First-principles data

Formula & Case & Theory & Remark & Result \\
\hline
low quartz (silica) & (C$_{\mathrm{O}}$ + N$_{\mathrm{O}}$) complex, most stable geometry for each charge state & DD-r2SCAN & the supercell may bias an open shell's anisotropy; depends on the cell's size; not checked against measurements & slope of the formation energy with tensile biaxial strain in the (001) plane (charge 0) 88 meV/%; slope of the formation energy with tensile strain under uniaxial stress along [100] (charge 0, minimum over orientations) -39 meV/%; slope of the formation energy with tensile strain under uniaxial stress along [100] (charge 0, maximum over orientations) 118 meV/% \\
ferroelectric orthorhombic hafnium oxide & (Ta$_{\mathrm{Hf}}$ + Y$_{\mathrm{Hf}}$) complex, most stable geometry for each charge state & r2SCAN meta-GGA & the supercell may bias an open shell's anisotropy; not checked against measurements & slope of the formation energy with tensile biaxial strain in the (001) plane (charge -1, Fermi level at the valence band top) -101 meV/%; slope of the formation energy with tensile strain under uniaxial stress along [100] (charge -1, Fermi level at the valence band top) 3 meV/% \\